Task: estimate the r2SCAN+rVV10 result for a-(HfO2)0.71(Lu2O3)0.219(Al2O3)0.071 (remark: a learned potential made the glass).
Answer: mean Born charge (Al) 2.88 e, mean Born charge (Hf) 4.81 e, mean Born charge (Lu) 3.69 e and mean Born charge (O) -2.37 e

Task: estimate the r2SCAN+rVV10 result for a-(SiO2)0.61(ZrO2)0.21(GeO2)0.18 (remark: a learned potential made the glass).
Answer: mean Born charge (Ge) 3.37 e, mean Born charge (O) -1.78 e, mean Born charge (Si) 3.36 e and mean Born charge (Zr) 4.35 e

Q: What does r2SCAN+rVV10 give for amorphous La50Nb19Hf17Bi14 oxide (remark: a learned potential made the glass)?
A: The mean Born charge (Bi) is 3.75 e, the mean Born charge (Hf) is 4.92 e, the mean Born charge (La) is 4.26 e, the mean Born charge (Nb) is 5.44 e and the mean Born charge (O) is -2.53 e.

Q: What does r2SCAN+rVV10 give for amorphous Al60Sr40 oxide (remark: a learned potential made the glass)?
A: The mean Born charge (Al) is 2.49 e, the mean Born charge (O) is -1.89 e and the mean Born charge (Sr) is 2.40 e.

Q: What does r2SCAN+rVV10 give for a-SiO1.854N0.098 (remark: a learned potential made the glass; the cells have voids)?
A: The mean Born charge (N) is -1.90 e, the mean Born charge (O) is -1.62 e and the mean Born charge (Si) is 3.19 e.

Task: estimate the r2SCAN+rVV10 result for a-Hf0.64Lu0.36O0.728N0.728 (remark: a learned potential made the glass).
Answer: mean Born charge (Hf) 4.60 e, mean Born charge (Lu) 3.76 e, mean Born charge (N) -3.24 e and mean Born charge (O) -2.68 e

Task: estimate the r2SCAN+rVV10 result for a-Al0.7Si0.3O0.66N0.66 (remark: a learned potential made the glass).
Answer: mean Born charge (Al) 2.74 e, mean Born charge (N) -2.31 e, mean Born charge (O) -2.00 e and mean Born charge (Si) 3.08 e

Q: What does r2SCAN+rVV10 give for a-(Sc2O3)0.191(TiO2)0.355(ZrO2)0.329(La2O3)0.125 (remark: a learned potential made the glass)?
A: The mean Born charge (La) is 4.33 e, the mean Born charge (O) is -2.54 e, the mean Born charge (Sc) is 3.84 e, the mean Born charge (Ti) is 4.63 e and the mean Born charge (Zr) is 5.08 e.

Task: estimate the r2SCAN+rVV10 result for a-(Ta2O5)0.471(SiO2)0.338(HfO2)0.191 (remark: a learned potential made the glass).
Answer: mean Born charge (Hf) 5.28 e, mean Born charge (O) -2.26 e, mean Born charge (Si) 3.85 e and mean Born charge (Ta) 5.77 e

Q: What does r2SCAN+rVV10 give for amorphous Si54B46 oxynitride with 10% N (remark: a learned potential made the glass)?
A: The mean Born charge (B) is 2.17 e, the mean Born charge (N) is -1.80 e, the mean Born charge (O) is -1.59 e and the mean Born charge (Si) is 3.22 e.

Q: What does r2SCAN+rVV10 give for a-Si0.65Al0.18B0.17O0.498N0.885 (remark: a learned potential made the glass)?
A: The mean Born charge (Al) is 2.83 e, the mean Born charge (B) is 2.10 e, the mean Born charge (N) is -2.29 e, the mean Born charge (O) is -1.94 e and the mean Born charge (Si) is 3.26 e.

Task: estimate the r2SCAN+rVV10 result for a-In15As45Se40 (at.%) (remark: a learned potential made the glass).
Answer: mean Born charge (As) 0.52 e, mean Born charge (In) 3.20 e and mean Born charge (Se) -1.79 e

Task: estimate the r2SCAN+rVV10 result for amorphous Si64Mg27Ca9 oxynitride with 23% N (remark: a learned potential made the glass).
Answer: mean Born charge (Ca) 2.41 e, mean Born charge (Mg) 2.06 e, mean Born charge (N) -2.10 e, mean Born charge (O) -1.81 e and mean Born charge (Si) 3.10 e

Q: What does r2SCAN+rVV10 give for amorphous Ge30P10Se60 (remark: a learned potential made the glass)?
A: The mean Born charge (Ge) is 2.27 e, the mean Born charge (P) is 0.61 e and the mean Born charge (Se) is -1.23 e.

Task: estimate the r2SCAN+rVV10 result for a-SnO2–Ga2O3–In2O3 (73.4 mol% SnO2, 22.2 mol% Ga2O3, 4.4 mol% In2O3) (remark: a learned potential made the glass).
Answer: mean Born charge (Ga) 3.06 e, mean Born charge (In) 3.36 e, mean Born charge (O) -2.04 e and mean Born charge (Sn) 4.06 e

Q: What does r2SCAN+rVV10 give for amorphous Sb43Se57 (remark: a learned potential made the glass)?
A: The mean Born charge (Sb) is 3.22 e and the mean Born charge (Se) is -2.44 e.